DFT results

compound  system  theory  remark  S–H separation at charge state 0 [angstrom]  harmonic S-H bond-stretching frequency, q = 0 [cm-1]  anharmonic S-H stretch wavenumber, charge state 0 [cm-1]  harmonic ν(S-D) at q = 0 [cm-1]  S-D local vibrational mode (LVM) frequency with anharmonic correction, charge state 0 [cm-1]
Si dangling bond (backed by two Si and one Ge) with added SH near the interface of SiO2 on Si0.5Ge0.5(001) strained to Si  at a depth of 0.8 Å in the Si0.5Ge0.5 from interface 2  DFT-r2SCAN  one site in one model; its depth differs with its charge; this method missed its lab check  1.343  2670  2573  1917  1867